* Ca4GeN4 [P-1]: HSE06, on the structure from r2SCAN high-frequency dielectric constant (HSE06) 5.11
* CsZnBr₃ [C2/m]: HSE06, on the structure from r2SCAN+rVV10 high-frequency dielectric constant (HSE06) 2.95
* ilmenite-type ZnTiO₃ [R-3]: HSE06, on the structure from r2SCANh high-frequency dielectric constant (HSE06) 4.75
* Sr₂MgWO₆ [I4/m]: HSE06, on the structure from r2SCAN high-frequency dielectric constant (HSE06) 3.87
* wolframite-type ZnMoO₄: HSE06, on the structure from r2SCANh high-frequency dielectric constant (HSE06) 4.90
* LaBN₂ [P-1]: HSE06, on the structure from r2SCAN high-frequency dielectric constant (HSE06) 5.82
* chalcopyrite ZnSiAs₂: HSE06, on the structure from r2SCANh high-frequency dielectric constant (HSE06) 10.21 [measured: electronic permittivity 10.308 (in the basal plane)]
* Gd2Ni2O5 [P4/mmm]: HSE06, on the structure from r2SCAN high-frequency dielectric constant (HSE06) 5.93
* stillwellite-type LaGeBO₅ [P3₁]: HSE06, on the structure from r2SCAN high-frequency dielectric constant (HSE06) 3.30
* Mg₃VO₄ [Pm-3m]: HSE06, on the structure from r2SCAN+U high-frequency dielectric constant (HSE06) 3.51
* orthorhombic PdS₂: HSE06, on the structure from r2SCAN+rVV10 high-frequency dielectric constant (HSE06) 9.69
* Na₂Ti₃O₇ [P2₁/m]: HSE06, on the structure from r2SCANh high-frequency dielectric constant (HSE06) 3.82
* Gd3InO6 [Ia-3]: HSE06, on the structure from r2SCAN high-frequency dielectric constant (HSE06) 3.82
* Ca3GaN3 [C2/m]: HSE06, on the structure from r2SCAN high-frequency dielectric constant (HSE06) 5.38
* Sr₂ScF₇ [P2₁/c]: HSE06, on the structure from r2SCAN high-frequency dielectric constant (HSE06) 2.27
* Fe₉O₁₀ [P-1]: HSE06, on the structure from r2SCAN+U high-frequency dielectric constant (HSE06) 5.72